{"compound": "In2O3 (100) covered by MgS (100)", "method": "r2SCAN+rVV10 with HSE06 band edges", "valence band offset ΔEv (positive if lower in In2O3) [eV]": 0.926, "conduction band offset ΔEc (positive if lower in In2O3) [eV]": 2.16}
{"compound": "Fm-3m LiBr(100) on P-3m1 Ho2O2Se(01-11)", "method": "r2SCAN+rVV10 with HSE06 band edges", "remark": "4f levels left out", "valence band offset ΔEv (positive if lower in Ho2O2Se) [eV]": -1.81, "conduction band offset ΔEc (positive if lower in Ho2O2Se) [eV]": 1.36}
{"compound": "Fm-3m RbF(100) on Cmc21 K2S3(100)", "method": "r2SCAN+rVV10 with HSE06 band edges", "valence band offset ΔEv (positive if lower in K2S3) [eV]": -2.34, "conduction band offset ΔEc (positive if lower in K2S3) [eV]": 3.04}
{"compound": "hexagonal BN (0001) covered by BaHCl (001)", "method": "r2SCAN+rVV10 with HSE06 band edges", "valence band offset ΔEv (positive if lower in BN) [eV]": 0.553, "conduction band offset ΔEc (positive if lower in BN) [eV]": -0.531}
{"compound": "CaSb2O6 (11-20) covered by SnO2 (100)", "method": "r2SCAN+rVV10 with HSE06 band edges", "valence band offset ΔEv (positive if lower in CaSb2O6) [eV]": 0.0662, "conduction band offset ΔEc (positive if lower in CaSb2O6) [eV]": -1.89}
{"compound": "SnS2 (0001) covered by RbCl (100)", "method": "r2SCAN+rVV10 with HSE06 band edges", "valence band offset ΔEv (positive if lower in SnS2) [eV]": 0.235, "conduction band offset ΔEc (positive if lower in SnS2) [eV]": 4.24}
{"compound": "Si (111) covered by NdSF (001), lattice match 4", "method": "r2SCAN+rVV10 with HSE06 band edges", "remark": "4f levels left out", "valence band offset ΔEv (positive if lower in Si) [eV]": -1.92, "conduction band offset ΔEc (positive if lower in Si) [eV]": -0.978}
{"compound": "Li2CeP2 (0001) covered by Li2S (111)", "method": "r2SCAN+rVV10 with HSE06 band edges", "valence band offset ΔEv (positive if lower in Li2CeP2) [eV]": -1.51, "conduction band offset ΔEc (positive if lower in Li2CeP2) [eV]": 1.38}
{"compound": "trigonal Si3N4 (10-10) covered by hexagonal GaN (11-20)", "experimental value": "the interface of GaN with Si3N4: valence band offset 0.4 eV (Si3N4's edge is the higher, (0001) face, type II alignment, GaN (0001) surface, photoemission); the interface of GaN with Si3N4 (amorphous): conduction band offset 2.3 eV (Si3N4's edge is the higher, approximate, nominal SiN, LPCVD film)", "method": "r2SCAN+rVV10 with HSE06 band edges", "valence band offset ΔEv (positive if lower in Si3N4) [eV]": -0.474, "conduction band offset ΔEc (positive if lower in Si3N4) [eV]": -3.42}
{"compound": "BeTe (110) covered by NaCl (100), lattice match 2", "method": "r2SCAN+rVV10 with HSE06 band edges", "valence band offset ΔEv (positive if lower in BeTe) [eV]": -3.89, "conduction band offset ΔEc (positive if lower in BeTe) [eV]": 0.416}
{"compound": "BeS (110) covered by LiOH (001), lattice match 2", "method": "r2SCAN+rVV10 with HSE06 band edges", "valence band offset ΔEv (positive if lower in BeS) [eV]": 0.960, "conduction band offset ΔEc (positive if lower in BeS) [eV]": 3.07}
{"compound": "NdGaO3 (001) covered by GaP (110), lattice match 2", "method": "r2SCAN+rVV10 with HSE06 band edges", "remark": "4f levels left out", "valence band offset ΔEv (positive if lower in NdGaO3) [eV]": 3.14, "conduction band offset ΔEc (positive if lower in NdGaO3) [eV]": -0.327}
{"compound": "I41/a CaWO4(001) on Pmc21 AlGaN2(100) [wurtzite (11-20)]", "method": "r2SCAN+rVV10 with HSE06 band edges", "valence band offset ΔEv (positive if lower in AlGaN2) [eV]": -1.65, "conduction band offset ΔEc (positive if lower in AlGaN2) [eV]": -0.461}
{"compound": "SnO2 (100) covered by t-HfO2 (001)", "method": "r2SCAN+rVV10 with HSE06 band edges", "valence band offset ΔEv (positive if lower in SnO2) [eV]": -0.191, "conduction band offset ΔEc (positive if lower in SnO2) [eV]": 3.26}
{"compound": "Fm-3m MgO(100) on Fm-3m PbSe(100)", "method": "r2SCAN+rVV10 with HSE06 band edges", "valence band offset ΔEv (positive if lower in PbSe) [eV]": -1.87, "conduction band offset ΔEc (positive if lower in PbSe) [eV]": 4.51}
{"compound": "4H SiC (11-20) covered by SrO (100)", "method": "r2SCAN+rVV10 with HSE06 band edges", "valence band offset ΔEv (positive if lower in SiC) [eV]": -3.70, "conduction band offset ΔEc (positive if lower in SiC) [eV]": -2.07}